Computed values

Within PBE+D3(BJ), LaRbCl$_4$ in R$\bar{3}$m is found to have a formation energy from the elements of -2.55 eV/atom.
InAlO$_3$ in R3c was studied in PBE+D3(BJ) (remark: doubtful: it includes the strain energy of another functional's geometry), where its formation energy from the elements equals -2.29 eV/atom.
Within vdW-DF-C09, LuAsS4 in I41/amd is found to have a formation energy from the elements of -0.90 eV/atom.
CoCuSi2 in Pmn21 was studied in GGA-PBEsol, where its formation energy from the elements equals -0.30 eV/atom.
Y3BiO4Se2 in Amm2 was studied in GGA-PBEsol, where its formation energy from the elements equals -2.63 eV/atom.
VLiCs$_2$S$_4$ in Fddd was studied in MACE-MPA-0 (machine-learned potential), where its formation energy from the elements equals -1.23 eV/atom.
Pt$_5$Co$_3$GeSi$_7$ in Pm was studied in GGA-PBEsol, where its formation energy from the elements equals -0.68 eV/atom.
Within SevenNet-0 (machine-learned potential), MoW$_2$ in P$\bar{3}$m1 is found to have a formation energy from the elements of -0.03 eV/atom.
Within GGA-PBEsol, NbBiNaKO$_6$ in F$\bar{4}$3m is found to have a formation energy from the elements of -1.85 eV/atom.
Al$_2$Sc$_2$SiO$_8$ in C2/m was studied in SevenNet-0 (machine-learned potential), where its formation energy from the elements equals -3.02 eV/atom.
A nanosheet of GeBi$_2$Te$_4$ in R$\bar{3}$m (layer number N = 1) was studied in PET-OMAD-S (machine-learned potential) (remark: doubtful: it includes the strain energy of another functional's geometry), where its formation energy from the elements equals -0.17 eV/atom.
VNbTa$_4$C$_2$N$_4$ in P3m1 was studied in MACE-MPA-0 (machine-learned potential), where its formation energy from the elements equals -0.75 eV/atom.
Within PET-OMAD-S (machine-learned potential), TiZnTe4 in P2/m is found to have a formation energy from the elements of -0.34 eV/atom.
NiCo$_2$Ti$_3$Si$_2$Ge in Pm was studied in vdW-DF-cx (remark: doubtful: it includes the strain energy of another functional's geometry), where its formation energy from the elements equals -0.78 eV/atom.
Ca2SbCl in P3m1 was studied in PBE+D3 (remark: doubtful: it includes the strain energy of another functional's geometry), where its formation energy from the elements equals -1.53 eV/atom.
Within rSCAN, WMo$_2$GeSi$_5$ in Cm (remark: doubtful: it includes the strain energy of another functional's geometry) is found to have a formation energy from the elements of -0.33 eV/atom.
La3Sc in Imm2 was studied in optB88-vdW (remark: doubtful: it includes the strain energy of another functional's geometry), where its formation energy from the elements equals 0.11 eV/atom.
TlScS$_2$ in P6$_3$/mmc was studied in GGA-PBEsol, where its formation energy from the elements equals -1.42 eV/atom.
NbTiO$_4$ in I$\bar{4}$m2 was studied in GGA-PBEsol, where its formation energy from the elements equals -2.88 eV/atom.
SnZrS$_4$ in P2/m was studied in r2SCAN+D3(BJ), where its formation energy from the elements equals -1.16 eV/atom.
Ga$_2$AlPAs$_2$ in Imm2 was studied in GGA-PBE, where its formation energy from the elements equals -0.42 eV/atom.
Within r2SCAN+rVV10, Co6NiPdSi8 in R3 (remark: doubtful: it includes the strain energy of another functional's geometry) is found to have a formation energy from the elements of -0.46 eV/atom.
Within GGA-PBE, a sheet of Ga6Te3SeS2 is found to have a formation energy from the elements of -0.45 eV/atom.
ordered In$_{0.4}$Al$_{0.2}$Ga$_{0.4}$As in P1 was studied in GGA-PBEsol, where its formation energy from the elements equals -0.28 eV/atom.